Simulation summary

We ran r2SCAN on Mg at the fcc Ir Σ9 (114)[1-10] symmetric tilt GB (1.25 nm² per solute atom) (remark: not checked against measurements; the parted cell's thin grains changed as it relaxed) and found that its free-surface segregation energy from a substitutional site in bulk Ir (negative if bound) (solute left where the cleavage finds it) is -0.72 eV.

When Sn at the Ir(111)/TiN(111) coincidence interface with N-terminated TiN (1 solute per 1.02 nm², 16:13 surface unit cell match, twist angle 13.9°, TiN strain 0.8% and 0.8%) is calculated with r2SCAN (remark: not checked against measurements; an idealized interface, with no sites tried inside the TiN), the free-surface segregation energy from a substitutional site in bulk Ir (negative if bound) (solute on the Ir fracture surface) is -2.83 eV.

We ran r2SCAN on phosphorus at the coincidence-lattice interface of iridium (111) with the nitrogen-terminated (0001) face of WC-type TaN (1 solute per 1.02 nm², 16:13 surface unit cell match, twist angle 13.9°, TaN strain 2.7% and 2.7%) (remark: not checked against measurements; an idealized interface, with no sites tried inside the TaN; the fracture surfaces are metastable) and found that its free-surface segregation energy from a substitutional site in bulk Ir (negative if bound) (solute on the Ir fracture surface) is -3.56 eV.